Simulation summary

| Formula | Space group | Theory | Result |
|---|---|---|---|
| orthorhombic NiWSi | Pnma | r²SCAN | zz component of the Si electric-field-gradient tensor in its principal axis system 1.30 ×10²¹ V/m²; (Vxx − Vyy)/Vzz at the Si site 0.26 |
| trigonal InScMnBr6 | P312 | r2SCAN+U+rVV10 | zz component of the Mn electric-field-gradient tensor in its principal axis system -0.10 ×10²¹ V/m²; (Vxx − Vyy)/Vzz at the Mn site 0.00; absolute value of the nuclear quadrupole coupling constant of manganese 0.797 MHz; maximum manganese nuclear quadrupole resonance (NQR) frequency 0.239 MHz; zz component of the Sc electric-field-gradient tensor in its principal axis system -0.144 ×10²¹ V/m²; (Vxx − Vyy)/Vzz at the Sc site 0.00 |
| Y2ZrSb3 | I4/mmm | r2SCAN+rVV10 | zz component of the Y electric-field-gradient tensor in its principal axis system 1.61 ×10²¹ V/m²; (Vxx − Vyy)/Vzz at the Y site 0.00; zz component of the Zr electric-field-gradient tensor in its principal axis system -4.46 ×10²¹ V/m²; (Vxx − Vyy)/Vzz at the Zr site 0.00; absolute value of the nuclear quadrupole coupling constant of zirconium 19.0 MHz; maximum zirconium nuclear quadrupole resonance (NQR) frequency 5.69 MHz |
| C6H18I4N2Pb | P21/c | r2SCAN+rVV10 | zz component of the N electric-field-gradient tensor in its principal axis system 1.20 ×10²¹ V/m²; (Vxx − Vyy)/Vzz at the N site 0.23; absolute value of the nuclear quadrupole coupling constant of nitrogen 0.595 MHz; maximum nitrogen nuclear quadrupole resonance (NQR) frequency 0.481 MHz; zz component of the Pb electric-field-gradient tensor in its principal axis system -12.5 ×10²¹ V/m²; (Vxx − Vyy)/Vzz at the Pb site 0.36 |
| Y2MgIn2 | P4/mbm | r²SCAN | zz component of the In electric-field-gradient tensor in its principal axis system -11.5 ×10²¹ V/m²; (Vxx − Vyy)/Vzz at the In site 0.43; absolute value of the nuclear quadrupole coupling constant of indium 214 MHz; maximum indium nuclear quadrupole resonance (NQR) frequency 35.1 MHz |
| Ta6CoGa2 | P-62m | r²SCAN | zz component of the Co electric-field-gradient tensor in its principal axis system 4.16 ×10²¹ V/m²; (Vxx − Vyy)/Vzz at the Co site 0.00; absolute value of the nuclear quadrupole coupling constant of cobalt 42.2 MHz; maximum cobalt nuclear quadrupole resonance (NQR) frequency 9.05 MHz; zz component of the Ga electric-field-gradient tensor in its principal axis system 5.39 ×10²¹ V/m²; (Vxx − Vyy)/Vzz at the Ga site 0.00 |
| tetragonal TcV5Si2 | P-4m2 | r²SCAN | zz component of the Tc electric-field-gradient tensor in its principal axis system 11.6 ×10²¹ V/m²; (Vxx − Vyy)/Vzz at the Tc site 0.00; absolute value of the nuclear quadrupole coupling constant of technetium 36.2 MHz; maximum technetium nuclear quadrupole resonance (NQR) frequency 6.04 MHz; zz component of the Si electric-field-gradient tensor in its principal axis system -0.52 ×10²¹ V/m²; (Vxx − Vyy)/Vzz at the Si site 0.35 |
| rhombohedral Ga4CdAs4Se | R3m | r²SCAN | zz component of the Cd electric-field-gradient tensor in its principal axis system -9.91 ×10²¹ V/m²; (Vxx − Vyy)/Vzz at the Cd site 0.00; zz component of the Se electric-field-gradient tensor in its principal axis system 17.1 ×10²¹ V/m²; (Vxx − Vyy)/Vzz at the Se site 0.00 |
| tetragonal Zn2Rh4HfGe | P4/mmm | r²SCAN | zz component of the Ge electric-field-gradient tensor in its principal axis system -1.14 ×10²¹ V/m²; (Vxx − Vyy)/Vzz at the Ge site 0.00; absolute value of the nuclear quadrupole coupling constant of germanium 5.40 MHz; maximum germanium nuclear quadrupole resonance (NQR) frequency 0.899 MHz |
| orthorhombic AuAgLa2 | Pmn2_1 | r²SCAN | zz component of the Ag electric-field-gradient tensor in its principal axis system -7.80 ×10²¹ V/m²; (Vxx − Vyy)/Vzz at the Ag site 0.64 |
| hexagonal GaTaTiC | P-6m2 | r²SCAN | zz component of the Ti electric-field-gradient tensor in its principal axis system 1.54 ×10²¹ V/m²; (Vxx − Vyy)/Vzz at the Ti site 0.00; absolute value of the nuclear quadrupole coupling constant of titanium 9.19 MHz; maximum titanium nuclear quadrupole resonance (NQR) frequency 1.97 MHz; zz component of the Ta electric-field-gradient tensor in its principal axis system 9.90 ×10²¹ V/m²; (Vxx − Vyy)/Vzz at the Ta site 0.00 |
| rhombohedral FrKCl2O8 | R-3m | r²SCAN | zz component of the Fr electric-field-gradient tensor in its principal axis system 4.98 ×10²¹ V/m²; (Vxx − Vyy)/Vzz at the Fr site 0.00; zz component of the K electric-field-gradient tensor in its principal axis system -1.41 ×10²¹ V/m²; (Vxx − Vyy)/Vzz at the K site 0.00; absolute value of the nuclear quadrupole coupling constant of potassium 2.05 MHz; maximum potassium nuclear quadrupole resonance (NQR) frequency 1.02 MHz |
| orthorhombic BiPO4 | Pmn2_1 | r²SCAN | zz component of the Bi electric-field-gradient tensor in its principal axis system -23.0 ×10²¹ V/m²; (Vxx − Vyy)/Vzz at the Bi site 0.29; absolute value of the nuclear quadrupole coupling constant of bismuth 235 MHz; maximum bismuth nuclear quadrupole resonance (NQR) frequency 38.9 MHz; zz component of the P electric-field-gradient tensor in its principal axis system 1.84 ×10²¹ V/m²; (Vxx − Vyy)/Vzz at the P site 0.72 |
| monoclinic Bi2CaO4 | C2/m | r²SCAN | zz component of the Ca electric-field-gradient tensor in its principal axis system 4.75 ×10²¹ V/m²; (Vxx − Vyy)/Vzz at the Ca site 0.71; absolute value of the nuclear quadrupole coupling constant of calcium 4.68 MHz; maximum calcium nuclear quadrupole resonance (NQR) frequency 0.950 MHz; zz component of the Bi electric-field-gradient tensor in its principal axis system -56.6 ×10²¹ V/m²; (Vxx − Vyy)/Vzz at the Bi site 0.33 |
| monoclinic Au11CuSr | C2/m | r²SCAN | zz component of the Sr electric-field-gradient tensor in its principal axis system 0.47 ×10²¹ V/m²; (Vxx − Vyy)/Vzz at the Sr site 0.66; absolute value of the nuclear quadrupole coupling constant of strontium 3.46 MHz; maximum strontium nuclear quadrupole resonance (NQR) frequency 0.555 MHz; zz component of the Cu electric-field-gradient tensor in its principal axis system 2.97 ×10²¹ V/m²; (Vxx − Vyy)/Vzz at the Cu site 0.76 |
| tetragonal Al7ZnLa2 | P4mm | r²SCAN | zz component of the Zn electric-field-gradient tensor in its principal axis system 0.46 ×10²¹ V/m²; (Vxx − Vyy)/Vzz at the Zn site 0.00; absolute value of the nuclear quadrupole coupling constant of zinc 1.37 MHz; maximum zinc nuclear quadrupole resonance (NQR) frequency 0.410 MHz |
| rhombohedral Y8CAs3Te4 | R-3m | r2SCAN+rVV10 | zz component of the C electric-field-gradient tensor in its principal axis system 0.16 ×10²¹ V/m²; (Vxx − Vyy)/Vzz at the C site 0.00; zz component of the As electric-field-gradient tensor in its principal axis system -1.35 ×10²¹ V/m²; (Vxx − Vyy)/Vzz at the As site 0.03; absolute value of the nuclear quadrupole coupling constant of arsenic 10.2 MHz; maximum arsenic nuclear quadrupole resonance (NQR) frequency 5.08 MHz |
| hexagonal PdMo4Zr9 | P6_3/mmc | r²SCAN | zz component of the Pd electric-field-gradient tensor in its principal axis system 14.8 ×10²¹ V/m²; (Vxx − Vyy)/Vzz at the Pd site 0.00; absolute value of the nuclear quadrupole coupling constant of palladium 236 MHz; maximum palladium nuclear quadrupole resonance (NQR) frequency 70.9 MHz |
| hexagonal ZnPdZr | P-62m | r²SCAN | zz component of the Zr electric-field-gradient tensor in its principal axis system -2.74 ×10²¹ V/m²; (Vxx − Vyy)/Vzz at the Zr site 0.28; absolute value of the nuclear quadrupole coupling constant of zirconium 11.7 MHz; maximum zirconium nuclear quadrupole resonance (NQR) frequency 3.45 MHz; zz component of the Zn electric-field-gradient tensor in its principal axis system -1.24 ×10²¹ V/m²; (Vxx − Vyy)/Vzz at the Zn site 0.99 |
| C12H8FN2O2V | P-1 | r2SCAN+rVV10 | zz component of the V electric-field-gradient tensor in its principal axis system -6.54 ×10²¹ V/m²; (Vxx − Vyy)/Vzz at the V site 0.89; absolute value of the nuclear quadrupole coupling constant of vanadium 8.22 MHz; maximum vanadium nuclear quadrupole resonance (NQR) frequency 1.61 MHz; zz component of the F electric-field-gradient tensor in its principal axis system 7.95 ×10²¹ V/m²; (Vxx − Vyy)/Vzz at the F site 0.26 |
| Pb2SBr2 | Cmcm | r2SCAN+rVV10 | zz component of the S electric-field-gradient tensor in its principal axis system 2.96 ×10²¹ V/m²; (Vxx − Vyy)/Vzz at the S site 0.68; absolute value of the nuclear quadrupole coupling constant of sulfur 4.96 MHz; maximum sulfur nuclear quadrupole resonance (NQR) frequency 2.67 MHz; zz component of the Br electric-field-gradient tensor in its principal axis system -7.40 ×10²¹ V/m²; (Vxx − Vyy)/Vzz at the Br site 0.69 |
| triclinic WP4O13 | P-1 | r2SCAN+rVV10 | zz component of the W electric-field-gradient tensor in its principal axis system 17.6 ×10²¹ V/m²; (Vxx − Vyy)/Vzz at the W site 0.99 |
| hexagonal Sn3Ti5As | P6_3/mcm | r²SCAN | zz component of the Sn electric-field-gradient tensor in its principal axis system -11.6 ×10²¹ V/m²; (Vxx − Vyy)/Vzz at the Sn site 0.91; zz component of the As electric-field-gradient tensor in its principal axis system 13.3 ×10²¹ V/m²; (Vxx − Vyy)/Vzz at the As site 0.00; absolute value of the nuclear quadrupole coupling constant of arsenic 100 MHz; maximum arsenic nuclear quadrupole resonance (NQR) frequency 50.2 MHz |
| tetragonal WNb2Ta | P4/mmm | r²SCAN | zz component of the Ta electric-field-gradient tensor in its principal axis system 2.65 ×10²¹ V/m²; (Vxx − Vyy)/Vzz at the Ta site 0.00; absolute value of the nuclear quadrupole coupling constant of tantalum 203 MHz; maximum tantalum nuclear quadrupole resonance (NQR) frequency 43.5 MHz; zz component of the Nb electric-field-gradient tensor in its principal axis system 0.42 ×10²¹ V/m²; (Vxx − Vyy)/Vzz at the Nb site 0.00 |
| Zr2NiP2 | P63/mmc | r²SCAN | zz component of the Zr electric-field-gradient tensor in its principal axis system -0.57 ×10²¹ V/m²; (Vxx − Vyy)/Vzz at the Zr site 0.00; absolute value of the nuclear quadrupole coupling constant of zirconium 2.41 MHz; maximum zirconium nuclear quadrupole resonance (NQR) frequency 0.722 MHz; zz component of the Ni electric-field-gradient tensor in its principal axis system 0.04 ×10²¹ V/m² |
| Mn3NiRh2As3 | Amm2 | r²SCAN | zz component of the Ni electric-field-gradient tensor in its principal axis system -0.98 ×10²¹ V/m²; (Vxx − Vyy)/Vzz at the Ni site 0.65; absolute value of the nuclear quadrupole coupling constant of nickel 3.85 MHz; maximum nickel nuclear quadrupole resonance (NQR) frequency 2.06 MHz; zz component of the Rh electric-field-gradient tensor in its principal axis system -1.75 ×10²¹ V/m²; (Vxx − Vyy)/Vzz at the Rh site 0.10 |
| rhombohedral Ni2CoFe6Y3 | R-3m | r²SCAN | zz component of the Fe electric-field-gradient tensor in its principal axis system -5.98 ×10²¹ V/m²; (Vxx − Vyy)/Vzz at the Fe site 0.24; zz component of the Co electric-field-gradient tensor in its principal axis system -3.38 ×10²¹ V/m²; (Vxx − Vyy)/Vzz at the Co site 0.00; absolute value of the nuclear quadrupole coupling constant of cobalt 34.4 MHz; maximum cobalt nuclear quadrupole resonance (NQR) frequency 7.36 MHz |
| monoclinic GaTi3C | P2/m | r²SCAN | zz component of the Ga electric-field-gradient tensor in its principal axis system 9.00 ×10²¹ V/m²; (Vxx − Vyy)/Vzz at the Ga site 0.04; absolute value of the nuclear quadrupole coupling constant of gallium 37.2 MHz; maximum gallium nuclear quadrupole resonance (NQR) frequency 18.6 MHz; zz component of the C electric-field-gradient tensor in its principal axis system -0.34 ×10²¹ V/m²; (Vxx − Vyy)/Vzz at the C site 0.73 |
| tetragonal Rh4ScSr2As3 | P-4m2 | r²SCAN | zz component of the Sr electric-field-gradient tensor in its principal axis system 2.51 ×10²¹ V/m²; (Vxx − Vyy)/Vzz at the Sr site 0.25; absolute value of the nuclear quadrupole coupling constant of strontium 18.5 MHz; maximum strontium nuclear quadrupole resonance (NQR) frequency 3.07 MHz; zz component of the Sc electric-field-gradient tensor in its principal axis system 2.18 ×10²¹ V/m²; (Vxx − Vyy)/Vzz at the Sc site 0.00 |
| monoclinic Hg4BiSe2Cl5 | P2_1/c | r2SCAN+rVV10 | zz component of the Bi electric-field-gradient tensor in its principal axis system 15.2 ×10²¹ V/m²; (Vxx − Vyy)/Vzz at the Bi site 0.24; absolute value of the nuclear quadrupole coupling constant of bismuth 155 MHz; maximum bismuth nuclear quadrupole resonance (NQR) frequency 25.8 MHz |
| hexagonal Rh4CaB | P6/mmm | r²SCAN | zz component of the B electric-field-gradient tensor in its principal axis system -0.41 ×10²¹ V/m²; (Vxx − Vyy)/Vzz at the B site 0.00; absolute value of the nuclear quadrupole coupling constant of boron 0.401 MHz; maximum boron nuclear quadrupole resonance (NQR) frequency 0.201 MHz |
| triclinic Ti18Mn3BaO38 | P-1 | r2SCAN+U | zz component of the Ba electric-field-gradient tensor in its principal axis system -5.12 ×10²¹ V/m²; (Vxx − Vyy)/Vzz at the Ba site 0.09; absolute value of the nuclear quadrupole coupling constant of barium 29.2 MHz; maximum barium nuclear quadrupole resonance (NQR) frequency 14.6 MHz |